When Cu15 Sr2 Zn2 in R-3m, #166 is calculated with r2SCAN, from the optical spectrum, the Drude plasma energy ħω_p is 4.82 eV.
We ran r2SCAN+rVV10 on Bi1 In3 Te2 in I4/mmm, #139 and found that its cell volume per atom is 29.8 Å³ per atom.